First-principles data

Calculations on the (101̄0) surface of Mg₅Ge [R32] (thickness t = 9.4 Å) with PBEsol yield a workfunction of 3.58 eV.
With PBEsol, we obtain for the (101) surface of PtO [P42/mmc] (8.0 Å film) a workfunction of 5.59 eV.
With PBEsol, we obtain for the (10-10) surface of ZrMoP [P-62m] (6.0 Å film) a workfunction of 3.88 eV.
With PBE+D3(BJ), we obtain for a freestanding sheet of NbSn₂Se₆ [C2/m] (1-layer-thick film) a workfunction of 5.40 eV.
Calculations on the (100) surface of TaMoN [P4/nmm] (thickness t = 6.1 Å) with r2SCAN yield a workfunction of 3.81 eV.
Calculations on the (110) surface of CoTi [Pm3̄m] (thickness t = 8.3 Å) with PBEsol yield a workfunction of 4.16 eV.
Calculations on the (110) surface of TiVGe₂Si₂ [F222] (thickness t = 8.4 Å) with r2SCAN yield a workfunction of 4.14 eV.
With r2SCAN, we obtain for the (001) surface of Si₂C [Fd3̄m] (thickness t = 8.1 Å) a workfunction of 3.98 eV.
With PBEsol, we obtain for a neutral P vacancy in a sheet of FePTe3 (30-atom cell) a workfunction of 4.59 eV.
As measured, NbN (phase not stated) has a work function of 3.92 eV. Calculations on the (101̄0) surface of anti-NiAs-type NbN (thickness t = 7.7 Å) with PBEsol yield a workfunction of 3.66 eV.
Calculations on a thin film exposing the (001) face of InP (≈14 Å thick, In → Al substitution at the outermost In sites) with PBE yield a workfunction of 4.94 eV.
With PBEsol, we obtain for the (110) surface of Li₄BaN₂ [I4₁/amd] (thickness t = 4.1 Å) a workfunction of 2.86 eV.
Calculations on the (001) surface of SnGe3 [C2/m] (14.3 Å film, hydrogen-capped) with PBE+D3(BJ) yield a workfunction of 4.13 eV.
Calculations on the (101) surface of PtCuAl4 [P4/mmm] (10.1 Å film) with PBEsol yield a workfunction of 4.11 eV.
With RPBE, we obtain for the (100) surface of Li₂Sn₅ [P4/mbm] (thickness t = 5.1 Å) a workfunction of 3.62 eV.
With PBE, we obtain for the (101̄0) surface of MoP [P6₃/mmc] (thickness t = 5.5 Å) a workfunction of 4.73 eV.